DFT results

At the DFT (r2SCAN) level, Sn2Ga2SrBa [No. 99] shows a phonon-limited basal-plane resistivity at 300 K of 42.95 μΩ cm, a phonon resistivity ρph parallel to c at T = 300 K of 305.0 μΩ cm, a dimensionless electron–phonon coupling λel-ph of 0.916 and an electronic MFP λe (T = 300 K) of 3.395 nm.
According to DFT (r2SCAN), Rh3Pd [No. 187] has a phonon-limited basal-plane resistivity at 300 K of 17.16 μΩ cm, a phonon resistivity ρph parallel to c at T = 300 K of 15.46 μΩ cm, a dimensionless electron–phonon coupling λel-ph of 0.608 and an electronic MFP λe (T = 300 K) of 3.246 nm.
According to DFT (PBEsol), TaVC2 [No. 166] has a phonon-limited basal-plane resistivity at 300 K of 30.11 μΩ cm, a phonon resistivity ρph parallel to c at T = 300 K of 33.39 μΩ cm, a dimensionless electron–phonon coupling λel-ph of 0.770 and an electronic MFP λe (T = 300 K) of 3.597 nm.
According to DFT (r2SCAN), AgAuMgSr [No. 160] has a phonon-limited basal-plane resistivity at 300 K of 8.081 μΩ cm, a phonon resistivity ρph parallel to c at T = 300 K of 21.75 μΩ cm, a dimensionless electron–phonon coupling λel-ph of 0.297 and an electronic MFP λe (T = 300 K) of 13.76 nm.
At the DFT (r2SCAN) level, Zr4N2AsSb [No. 187] shows a phonon-limited basal-plane resistivity at 300 K of 47.40 μΩ cm, a phonon resistivity ρph parallel to c at T = 300 K of 51.62 μΩ cm, a dimensionless electron–phonon coupling λel-ph of 0.673 and an electronic MFP λe (T = 300 K) of 5.773 nm.
According to DFT (r2SCAN), Ca2Pd3Zn [R-3m] has a phonon-limited basal-plane resistivity at 300 K of 12.20 μΩ cm, a phonon resistivity ρph parallel to c at T = 300 K of 7.300 μΩ cm, a dimensionless electron–phonon coupling λel-ph of 0.168 and an electronic MFP λe (T = 300 K) of 19.36 nm.
According to DFT (PBEsol), Ru2Sc3Mg [No. 123] has a phonon-limited basal-plane resistivity at 300 K of 13.54 μΩ cm, a phonon resistivity ρph parallel to c at T = 300 K of 10.73 μΩ cm, a dimensionless electron–phonon coupling λel-ph of 0.241 and an electronic MFP λe (T = 300 K) of 10.43 nm.
At the DFT (PBEsol) level, Ga2NP [No. 156] (remark: doubtful) shows a phonon-limited basal-plane resistivity at 300 K of 48.21 μΩ cm, a phonon resistivity ρph parallel to c at T = 300 K of 66.74 μΩ cm, a dimensionless electron–phonon coupling λel-ph of 0.194 and an electronic MFP λe (T = 300 K) of 21.01 nm.